melt-quenched amorphous InGaZnO$_4$ (quench rate 270 K/ps), O atom (bonded to 1 In and 2 Ga; 3.13 Å from the defect) at an O vacancy (charge 0; the missing O was bonded to 2 In and 1 Ga; nearest metals In at 1.0 Å, In at 2.2 Å, Ga at 2.9 Å, Ga at 3.4 Å and Zn at 3.7 Å) by r²SCAN (remark: such values missed their lab check; a learned potential made the glass; the structure isn't a minimum in HSE06) → ¹⁷O quadrupolar coupling constant C_Q 5.32 MHz, EFG asymmetry parameter η 0.38